Simulation summary

Within HSE06-D3(BJ)//r²SCAN+rVV10, the reaction La(acnac)2* + Cl* → La vacancy + LaCl(acnac)2(g) (acnac = 4-iminopent-2-en-2-olate) at a top La atom (originally bonded to 8 Cl) on LaCl$_{3}$ (10$\bar{1}$0) surface (surface unit cell of 1.96 nm²) (remark: not checked against measurements) is found to have an etch product desorption energy of 4.94 eV. Within RPBE on rescaled r²SCAN geometries, a freestanding 1.18-nm-thick (110)-oriented thin film of orthorhombic HfSi$_{2}$ (Cmcm) (20-layer slab, Si-terminated on both sides, outermost Si–Si interlayer spacing 0.38 Å before relaxation, transport along [001] at 300 K) (remark: not checked against measurements) is found to have a ballistic conductance per unit width at E − E$_{F}$ = -0.2 eV of 5.46 G₀/nm, a ballistic conductance per unit width at E − E$_{F}$ = -0.1 eV of 4.42 G₀/nm, a ballistic conductance per unit width at E − E$_{F}$ = +0.1 eV of 4.98 G₀/nm and a ballistic conductance per unit width at E − E$_{F}$ = +0.2 eV of 4.62 G₀/nm. Within DFT (PBEsol), a periodic (110) heterostructure of alternating SrZrO$_{3}$ and BaZrO$_{3}$ perovskite layers (P42/nmc phase, stress-free 1/1 cation-layer sequence, a ≤ b along the pseudocubic axes) (remark: not checked against measurements; its symmetry isn't settled) is found to have a lattice parameter a of 4.135 Å, a length of lattice vector b of 4.135 Å, a unit cell parameter c of 4.138 Å, a V$_{f}$.u. of 70.77 Å³ and an average M–X–M angle between connected octahedra of 161.4 degrees. In-site-doped In$_{2}$O$_{3}$ (Ia-3) with [Pb]/([Pb] + [In]) = 3.12% (9.5×10²⁰ cm⁻³) (neutral dopants in a periodic cell, adjacent to 6 O, pure-host r2SCAN lattice, point group 2 at the site) was studied in r2SCAN meta-GGA (remark: not checked against measurements; another form is close in energy, and other methods may prefer it), where its Δa/a per unit doping concentration equals 2.70 Å³ and its computed ΔE$_{g}$ from dopant-induced strain only equals -0.044 eV. the reaction Ti(C6H6)2* → Ti(C6H6)* + C6H6* on Si-terminated C54-TiSi2(111) precovered with 1.7 C6H6 per nm² (1.82 nm² surface supercell) was studied in r²SCAN+rVV10//rev-vdW-DF2 (remark: the same calculation in rev-vdW-DF2 missed its lab check on clean surfaces' barriers; the path may rise further; only an estimate, as no saddle converged), where its E$_{a}$ from the adsorbed reactant equals 0.73 eV. A Cl atom (bonded to Ta of the surface; one of 3 alike) of reacted PCl3 (split into P (on N and Ta) and 3 × Cl (on Ta)) on clean, distorted cubic TaN(100) surface (0.65 nm⁻² coverage) was studied in PBEsol ΔSCF on r²SCAN+rVV10 geometries (remark: not checked against measurements; the thin slab distorts; the surface is metastable, as it has a lower form; the slab is probably too thin, so it may be 0.4 eV off; other products may be lower), where its Cl 2p3/2 binding energy shift relative to Cl bonded to P in gas-phase PCl$_{3}$ (work function of the adsorbate-free surface added) equals -4.71 eV. the gas-phase protolysis PtClF(CO)2 + HF → PtF2(CO)2 + HCl was studied in transition-state theory with Eckart tunneling on PW6B95-D3(BJ)//ωB97X-D3(BJ) (remark: the same calculation in ωB97M-V missed its lab check on rates), where its base-10 logarithm of the limiting high-pressure rate constant k$_{∞}$ in cm³ molecule⁻¹ s⁻¹ at 100 °C equals -25.8, its base-10 logarithm of the limiting high-pressure rate constant k$_{∞}$ in cm³ molecule⁻¹ s⁻¹ at 200 °C equals -23.1, its base-10 logarithm of the limiting high-pressure rate constant k$_{∞}$ in cm³ molecule⁻¹ s⁻¹ at 300 °C equals -21.4 and its base-10 logarithm of the limiting high-pressure rate constant k$_{∞}$ in cm³ molecule⁻¹ s⁻¹ at 400 °C equals -20.1. Within DFT-LDA, the P21/c monoclinic phase of ZrO$_{2}$ with Mg dopants on 6.25% of cation sites and W co-dopants on 6.25% (relaxed lattice parameters and positions (zero stress), one Zr$_{28}$Mg$_{2}$W$_{2}$O$_{64}$ SQS, no configurational averaging) is found to have a direction-averaged clamped-strain static permittivity of 20.3, a lowest principal low-frequency permittivity at constant strain, electronic plus ionic of 16.6, an intermediate principal value of the clamped static dielectric tensor of 21.3 and a highest principal static relative permittivity at constant strain of 23.2. Within r²SCAN+rVV10, the band of the C-C stretch of CH bonded to two C and Co (the lower in wavenumber of 2 such; one mode per cell) at the reacting site after the step CoCp(CO)2 → Co(C5H5)(CO)* + CO* on pristine Mo(110) slab (1.1 nm² supercell) (remark: the product may have lower forms) is found to have a d$_{avg}$ of the bonds involved in the stretching mode of 1.427 Å, a bond-parallel Cartesian force constant k$_{∥}$ between the two bonded atoms of 27.5 eV/Å² and a band composition (share of the assigned motion) of 78 %. Te_Sb at the Sb core of the 30° Shockley partial dislocation in cubic AlSb (F$\bar{4}$3m) (Burgers vector 1/6⟨112⟩, line along ⟨110⟩, glide plane (111), core structure: glide set, with its core atoms paired along the line, one defect per 17.5 Å of line) was studied in HSE06 on r²SCAN geometries (remark: not checked against measurements), where its equilibrium charge state q at the dislocation core for E$_{F}$ = E$_{VBM}$ + E$_{g}$/2 equals -1 e and its stable q (bulk site, E$_{F}$ − E$_{V}$ = E$_{g}$/2) equals 1 e. Within r²SCAN+rVV10, an O atom (bonded to C and Ti, and to Si of the surface; one of 2 alike) of intact adsorbed Ti(OiPr)4 on clean (0001) surface of β-Si$_{3}$N$_{4}$ (0.67 nm⁻² coverage) (remark: the surface is metastable, as it has a lower form) is found to have an O–C bond length of 1.50 Å, an O–Ti bond length of 2.06 Å, an O–Si bond length to the surface of 1.73 Å and a height z (z = 0 at the top heavy atom of the adsorbate-free surface) of 1.2 Å. Hf on La's site next to interstitial H in hexagonal La2O3 (P-3m1) (charge 0, at a 4-fold site of O, Cs symmetry, local vibrational mode: the 2nd highest of 5) was studied in HSE06 at r²SCAN's lattice, where its harmonic frequency calculated in the 70-atom host supercell with one k-point equals 947 cm⁻¹. Within PBEsol on HSE06 geometries, the ($\mathrm{H_{i}}$ + $\mathrm{Si_{Hf}}$) complex in hafnon (HfSiO$_{4}$) (charge +2, spin 1/2, about C1 symmetry, nucleus: O with 1 Si at 1.61 Å and 2 Hf at 2.11 to 2.26 Å, 2.61 Å from the atom with the most spin) is found to have a Fermi contact hyperfine coupling a$_{iso}$ of ¹⁷O of -1.72 MHz, a ¹⁷O dipolar hyperfine coupling T (A∥ = a$_{iso}$ + 2T) of -11.6 MHz, a ¹⁷O quadrupolar coupling constant C$_{Q}$ of -1.63 MHz and a Voronoi atomic spin population ρ of 0.071 electrons. Within HSE06 hybrid DFT, S on O's site next to S on O's site in α-quartz SiO2 (P3221) (charge +1, spin 1/2, about C2 symmetry, nucleus: S with 2 Si at 2.13 to 2.15 Å, part of the defect and with the most spin, mean of 2 alike) (remark: the isotropic part lacks core polarization) is found to have a ³³S principal hyperfine coupling constant of smallest magnitude of 17.6 MHz, a principal component of A(³³S) with the second-largest magnitude of 18.6 MHz and a ³³S principal hyperfine coupling constant of largest magnitude of 158 MHz. gaseous Co(tBu-dad)2⁺ (cation of: bis(1,4-di-tert-butyl-1,4-diazabutadiene)cobalt) was studied in ωB97M-V//ωB97X-D3(BJ) (remark: spin-contaminated), where its multiplicity of the electronic ground state equals 3. Within r²SCAN+rVV10, cation-anion co-doped HfO$_{2}$ (Sc on 6.25% of metal sites, H on 3.12% of anion sites) in the antipolar orthorhombic Pbca phase (relaxed lattice parameters and positions (zero stress), one Hf$_{30}$Sc$_{2}$O$_{62}$H$_{2}$ SQS, no configurational averaging) is found to have a CN_eff(Sc) of 7.0, a d$_{mean}$(Sc), bond length of 2.153 Å, a CN_eff(Hf) of 6.9, a d$_{mean}$(Hf), bond length of 2.131 Å, a CN_eff(O) of 3.5 and a d$_{mean}$(O), bond length of 2.129 Å.